Computed values

praseodymium iron silicide (PrFe₄Si₂) (space group Pnma); DFT-PBE; formation energy from the elements -0.21 eV atom⁻¹
Ti₈Si₅Ge₃ (space group Cm); DFT-PBE; formation energy from the elements -0.56 eV atom⁻¹
Fe₂AsI, atomically thin sheet, uniaxial ΔL/L_0 = +0.5% along the in-plane direction orthogonal to a shortest lattice vector; hybrid DFT (HSE06); largest atomic spin magnetic moment 3.221 μ_B
intermetallic Nb₃W₃Co₆Cu (space group Cm); PET-OMat-S (machine-learned potential) (remark: without LO-TO splitting); highest Γ-point phonon frequency 356 cm-1